DFT results

[DFT (PBEsol)] D019 Ni₃Sn, neutral nickel vacancy defect, Sn-rich environment, 24 atoms per supercell: defect formation enthalpy ΔHf = 0.65 eV
[PW91] orthorhombic CoPtSi₂ (space group No. 26), (010) surface, 17.7 Å slab: density of states within about 0.2 eV of the Fermi energy = 0.294 states/eV per atom